monoclinic hafnium zirconium tantalum nitride HfZr2TaN4 (space group P2/m, no. 10)
functional: r2SCAN
46 component of the elastic stiffness tensor in Voigt notation: 60.9 GPa

trigonal TiTa3Ge2C2 (space group P3m1, no. 156)
functional: r2SCAN
11 component of the elastic stiffness tensor in Voigt notation: 273 GPa
12 component of the elastic stiffness tensor in Voigt notation: 171 GPa
13 component of the elastic stiffness tensor in Voigt notation: 162 GPa
33 component of the elastic stiffness tensor in Voigt notation: 320 GPa
44 component of the elastic stiffness tensor in Voigt notation: 167 GPa
14 component of the elastic stiffness tensor in Voigt notation: 2.9 GPa

tetragonal La-Ag-In compound La5Ag4In (space group P4/mmm, no. 123)
functional: r2SCAN
11 component of the elastic stiffness tensor in Voigt notation: 70.7 GPa
12 component of the elastic stiffness tensor in Voigt notation: 41.7 GPa
13 component of the elastic stiffness tensor in Voigt notation: 47.6 GPa
33 component of the elastic stiffness tensor in Voigt notation: 71.4 GPa
44 component of the elastic stiffness tensor in Voigt notation: 24.0 GPa
66 component of the elastic stiffness tensor in Voigt notation: 27.0 GPa

monoclinic manganese hafnium selenide MnHfSe4 (space group P2/m, no. 10)
functional: r2SCAN+rVV10
44 component of the elastic stiffness tensor in Voigt notation: 9.7 GPa
55 component of the elastic stiffness tensor in Voigt notation: 9.8 GPa
66 component of the elastic stiffness tensor in Voigt notation: 42.1 GPa
15 component of the elastic stiffness tensor in Voigt notation: -4.7 GPa
25 component of the elastic stiffness tensor in Voigt notation: 3.7 GPa
35 component of the elastic stiffness tensor in Voigt notation: -0.5 GPa

monoclinic Ba-La-Bi compound BaLa5Bi6 (space group C2/m, no. 12)
functional: r2SCAN+rVV10
11 component of the elastic stiffness tensor in Voigt notation: 75.7 GPa
12 component of the elastic stiffness tensor in Voigt notation: 27.2 GPa
13 component of the elastic stiffness tensor in Voigt notation: 39.8 GPa
22 component of the elastic stiffness tensor in Voigt notation: 76.7 GPa
23 component of the elastic stiffness tensor in Voigt notation: 39.8 GPa
33 component of the elastic stiffness tensor in Voigt notation: 63.4 GPa

monoclinic barium silver ruthenium fluoride BaAg2RuF8 (space group P2/m, no. 10)
functional: r2SCAN
11 component of the elastic stiffness tensor in Voigt notation: 74.3 GPa
12 component of the elastic stiffness tensor in Voigt notation: 36.8 GPa
13 component of the elastic stiffness tensor in Voigt notation: 31.5 GPa
22 component of the elastic stiffness tensor in Voigt notation: 97.6 GPa
23 component of the elastic stiffness tensor in Voigt notation: 35.5 GPa
33 component of the elastic stiffness tensor in Voigt notation: 62.1 GPa

BaPdAl (space group P213)
functional: r2SCAN
11 component of the elastic stiffness tensor in Voigt notation: 61.0 GPa
12 component of the elastic stiffness tensor in Voigt notation: 41.4 GPa
44 component of the elastic stiffness tensor in Voigt notation: 11.6 GPa

Sc4Ru7As6 (space group Im-3m)
functional: r2SCAN
11 component of the elastic stiffness tensor in Voigt notation: 330 GPa
12 component of the elastic stiffness tensor in Voigt notation: 110 GPa
44 component of the elastic stiffness tensor in Voigt notation: 99.6 GPa

C6H20I4N2O2Pb (space group P21/c)
functional: r2SCAN+rVV10
11 component of the elastic stiffness tensor in Voigt notation: 25.9 GPa
12 component of the elastic stiffness tensor in Voigt notation: 10.7 GPa
13 component of the elastic stiffness tensor in Voigt notation: 10.7 GPa
22 component of the elastic stiffness tensor in Voigt notation: 32.0 GPa
23 component of the elastic stiffness tensor in Voigt notation: 15.3 GPa
33 component of the elastic stiffness tensor in Voigt notation: 24.7 GPa

monoclinic C8H9F2N3O4 (space group P2_1, no. 4)
functional: r2SCAN+rVV10
46 component of the elastic stiffness tensor in Voigt notation: -2.5 GPa

monoclinic KF·4H2O (space group P2_1/c, no. 14)
functional: r2SCAN+rVV10
46 component of the elastic stiffness tensor in Voigt notation: -0.4 GPa

orthorhombic Y-Sc compound YSc7 (space group Immm, no. 71)
functional: r2SCAN
44 component of the elastic stiffness tensor in Voigt notation: 37.7 GPa
55 component of the elastic stiffness tensor in Voigt notation: 26.3 GPa
66 component of the elastic stiffness tensor in Voigt notation: 25.0 GPa